First-principles data

Be₂SeSO₂ (#160)
functional: r2SCAN
mean density of states in a window of roughly ±0.2 eV centred on EF: 0.123 states/eV per atom

NbTaS2Se2 (P3m1), +1.5% biaxial strain in the (0001) plane
functional: PBE+D3(BJ)
mean density of states in a window of roughly ±0.2 eV centred on EF: 0.851 states/eV per atom
E_strain: 5.487 meV per atom
average in-plane normal stress (+ tensile, − compressive): 3.097 GPa

PbGeSe₃ (#156)
functional: r2SCAN+rVV10
remark: doubtful: it relaxed to a cell whose proportions differ from the given one's by over 8%
mean density of states in a window of roughly ±0.2 eV centred on EF: 0.281 states/eV per atom

ScTm (#187)
functional: PBE
mean density of states in a window of roughly ±0.2 eV centred on EF: 3.790 states/eV per atom
mean Fermi velocity ⟨vF⟩: 0.743 10⁵ m/s
spin polarization ratio near the Fermi energy: -68.16 %
maximum local spin moment: 1.209 μ_B

GaCuSSe (#156)
functional: PBE+D3(BJ)
mean density of states in a window of roughly ±0.2 eV centred on EF: 0.233 states/eV per atom
mean Fermi velocity ⟨vF⟩: 2.360 10⁵ m/s

WMo (Cmmm), -3% biaxial strain in the (100) plane
functional: RPBE
mean density of states in a window of roughly ±0.2 eV centred on EF: 0.545 states/eV per atom

NbRuN₂ (#156)
functional: LDA
mean density of states in a window of roughly ±0.2 eV centred on EF: 0.400 states/eV per atom

AuHf₂ (#139), +1.5% biaxial strain in the (001) plane
functional: PBEsol
mean density of states in a window of roughly ±0.2 eV centred on EF: 0.396 states/eV per atom
mean Fermi velocity ⟨vF⟩: 4.506 10⁵ m/s
E_strain: 4.003 meV per atom
average in-plane normal stress (+ tensile, − compressive): 2.156 GPa

CdI2-type PdTe₂, +1% uniaxial strain along [1-100]
functional: r2SCAN
mean density of states in a window of roughly ±0.2 eV centred on EF: 0.463 states/eV per atom
E_strain: 0.682 meV per atom
uniaxial stress (tension positive): 0.840 GPa

ZrGeSi (#15)
functional: PBEsol
mean density of states in a window of roughly ±0.2 eV centred on EF: 0.321 states/eV per atom

W2MoSi6 (Fmmm), -0.8% uniaxial strain along [010]
functional: PBE
remark: doubtful
mean density of states in a window of roughly ±0.2 eV centred on EF: 0.084 states/eV per atom

CuAuP (#129)
functional: PBE
mean density of states in a window of roughly ±0.2 eV centred on EF: 0.372 states/eV per atom

FeTiCa₂O₆ (#123)
functional: PBEsol
mean density of states in a window of roughly ±0.2 eV centred on EF: 0.255 states/eV per atom
spin polarization ratio near the Fermi energy: -82.94 %
maximum local spin moment: 2.072 μ_B

PdMg2Zn (P4/mmm)
functional: r2SCAN
mean density of states in a window of roughly ±0.2 eV centred on EF: 0.274 states/eV per atom
mean Fermi velocity ⟨vF⟩: 11.14 10⁵ m/s

cubic LuH₂
functional: PBE
mean density of states in a window of roughly ±0.2 eV centred on EF: 0.191 states/eV per atom
mean Fermi velocity ⟨vF⟩: 7.218 10⁵ m/s

Zn2SSe (R-3m)
functional: vdW-DF-cx
mean density of states in a window of roughly ±0.2 eV centred on EF: 0.225 states/eV per atom
mean Fermi velocity ⟨vF⟩: 3.999 10⁵ m/s

FeLaSi (#129), at 10 GPa
functional: PBE
mean density of states in a window of roughly ±0.2 eV centred on EF: 0.817 states/eV per atom

InMg₃ (#221), on the lattice of Ag3In
functional: revPBE
mean density of states in a window of roughly ±0.2 eV centred on EF: 0.368 states/eV per atom
mean Fermi velocity ⟨vF⟩: 10.09 10⁵ m/s

Ga₄N₃As (#156)
functional: PW91
mean density of states in a window of roughly ±0.2 eV centred on EF: 0.129 states/eV per atom

TaMoS4 (R3m)
functional: r2SCAN+rVV10
mean density of states in a window of roughly ±0.2 eV centred on EF: 0.364 states/eV per atom

Al₄CoRh₂Ru (#99), -2.25% biaxial strain in the (001) plane
functional: WC
mean density of states in a window of roughly ±0.2 eV centred on EF: 0.282 states/eV per atom

rock-salt MoN
functional: PBEsol
mean density of states in a window of roughly ±0.2 eV centred on EF: 0.808 states/eV per atom
mean Fermi velocity ⟨vF⟩: 6.282 10⁵ m/s
ΔE (vs. P63mc phase): 402.2 meV per atom

Pt₄SiGe₃ (#6), +2% biaxial strain in the (001) plane
functional: r2SCAN
mean density of states in a window of roughly ±0.2 eV centred on EF: 0.238 states/eV per atom
E_strain: 8.949 meV per atom
average in-plane normal stress (+ tensile, − compressive): 4.396 GPa

AlCuRbN₂ (#115)
functional: r2SCAN
mean density of states in a window of roughly ±0.2 eV centred on EF: 0.134 states/eV per atom
spin polarization ratio near the Fermi energy: 19.59 %
maximum local spin moment: 0.455 μ_B